Simulation summary

With BLYP, we obtain for vanadium-site Na (Na_V) in zircon-type LuO4V in #141 (1 in 6) a calculated energy of the lowest unoccupied state relative to the highest occupied state of 0.000 eV.

Calculations on Si-site Sb (Sb_Si) in tetragonal AuIr2Si2 in #139 (1 in 18) with r2SCAN+SOC yield a density of states N(E) averaged over approximately EF ± 0.4 eV of 0.193 states/eV per atom.

With HSE, we obtain for the (111) facet of cubic CIn2Y6 in #225 (11.2 Å film) (remark: doubtful: it includes the strain energy of another functional's geometry) a γ_surf of 1.0 J/m2.

Calculations on TaAl in I41/amd with r²SCAN yield an atomic volume of 17 Å^3/atom.

Calculations on Pt substituting for In (site 1 of 2) in bixbyite In2O3 in Ia-3 (1 in 16) with GGA-PBEsol yield a ΔE_sub of 3.3 eV.

Calculations on a (101) film of Fe3Pt2Pd (about 10 Å thick ({301} on the underlying tetragonal axes)) with GGA-PBEsol yield an electron work function of 4.7 eV.

With GGA-PBEsol, we obtain for tetragonal Bi2Rb2Sc2Se in #139 a density of states N(E) averaged over approximately EF ± 0.4 eV of 0.324 states/eV per atom.

Calculations on a neutral Ni-on-In antisite in PdNiAuIn in Pmmm (32-atom cell) with r²SCAN yield an avg. 1NN radial relaxation around the defect (+ outward, − inward) of -0.069 Å and a max. displacement of host atoms of 0.086 Å.

Calculations on the (101) facet of tetragonal RuV4W in #123 (11.3 Å film) with GGA-PBEsol yield a γ_surf of 3.3 J/m2.

With PET-OMat-S (machine-learned potential), we obtain for the (11-20) facet of trigonal As2Cu2Y in #164 (4.0 Å film) a γ_surf of 0.7 J/m2.

With r²SCAN, we obtain for Mg-site Sr (Sr_Mg) (site 2 of 2) in rhombohedral Mg2O6ScW in #146 (1 in 8) an a of 5.284 Å, a c lattice constant of 13.92 Å, a ⟨dNN⟩ (dopant site, 6-fold coordination) of 2.480 Å and an atomic volume change ΔΩ/Ω0 of 3.154 %.

With r2SCAN+D3(BJ)+SOC, we obtain for the (010) facet of monoclinic GeInTe3 in #11 (4.2 Å film) an electron work function of 5.3 eV.

Calculations on the (100) surface of CsK2Au2 in Cmc21 (10.3 Å film) with r²SCAN yield an average nearest-neighbour interatomic distance of 3.156 Å, a separation of the film's two opposite outermost atomic planes of 8.562 Å and a shortest nearest-neighbor distance of 2.835 Å.

With r²SCAN, we obtain for Sc-site Mg (Mg_Sc) (14-fold site) in tetragonal Ru4Sc3V in #123 (1 in 12) a density of states N(E) averaged over approximately EF ± 0.4 eV of 0.587 states/eV per atom.

Calculations on the (110) surface of YHOSe in P21/m (12.5 Å film) with HSE yield a conduction band minimum below the vacuum level of 1.6 eV.

Calculations on Ir-site Pd (Pd_Ir) in L12 Ir3Ta (1 in 24) with r2SCAN+SOC yield a density of states N(E) averaged over approximately EF ± 0.4 eV of 0.368 states/eV per atom.

Calculations on the (110) facet of tetragonal FeIr4Zn in #123 (7.6 Å film) with GGA-PBEsol (remark: not the ground state) yield a density of states N(E) averaged over approximately EF ± 0.2 eV of 1.191 states/eV per atom, a spin polarisation near the Fermi level of -0.43 % and a maximum local spin moment of 2.646 μ_B.

With r²SCAN, we obtain for Pt-site Au (Au_Pt) (next to 8 Ag and 4 Pt) in monoclinic Ag6Pt5 in #8 (1 in 15) a density of states N(E) averaged over approximately EF ± 0.4 eV of 0.471 states/eV per atom.

Calculations on rhombohedral NdS2Tl in #166 with HISS yield a calculated bandgap energy of 2.5 eV.

With SevenNet-0 (machine-learned potential), we obtain for trigonal Co3NiPt2Si3 in #156 an atomic volume of 14 Å^3/atom.

Calculations on W-site In (In_W) in trigonal Mo3Se7TeW in #156 (1 in 4) with MS0 (remark: doubtful) yield a total spin moment per cell of 0.111 μ_B and a maximum local spin moment of 0.018 μ_B.

Calculations on Zn-site Ir (Ir_Zn) in spinel Ga2O4Zn in #227 (1 in 4) with DD-PBE0 yield a calculated energy of the lowest unoccupied state relative to the highest occupied state of 2.568 eV, a total spin moment per cell of 3 μ_B and a maximum local spin moment of 1.859 μ_B.

With HSE, we obtain for a neutral Hf-on-Zr antisite (Hf_Zr) in rhombohedral HfN5V2Zr2 in #166 (40-atom cell) a total spin moment per cell of 16.04 μ_B and a maximum local spin moment of 1.975 μ_B.

Calculations on a neutral Pt vacancy defect (Vac_Pt) in hexagonal AuPt in #194 (48-atom cell) with r2SCAN+SOC yield a density of states N(E) averaged over approximately EF ± 0.4 eV of 0.623 states/eV per atom.